1. xenotime-type LaO4P, gap: HSE06, wavelength: 257, thickness: 500: r2SCAN with independent particles and HSE06's gap, where absorption reaches 1 per μm absorption onset (α = 1 μm⁻¹) 7.40 eV
2. BiK2O6Ta [R-3m], gap: HSE06, wavelength: 589, thickness: 500: r2SCAN with independent particles and HSE06's gap, where absorption reaches 1 per μm absorption onset (α = 1 μm⁻¹) 1.72 eV
3. Tl3TaS4 [I-43m], gap: HSE06, wavelength: 589, thickness: 500: r2SCAN+rVV10 with independent particles and HSE06's gap, where absorption reaches 1 per μm (remark: by direct transitions alone, 0.20 eV above the indirect gap) absorption onset (α = 1 μm⁻¹) 3.43 eV
4. KCoO2 [I-42d], gap: own, wavelength: 589, thickness: 500: r2SCAN+U with independent particles and r2SCAN+U's gap, where absorption reaches 1 per μm absorption onset (α = 1 μm⁻¹) 1.33 eV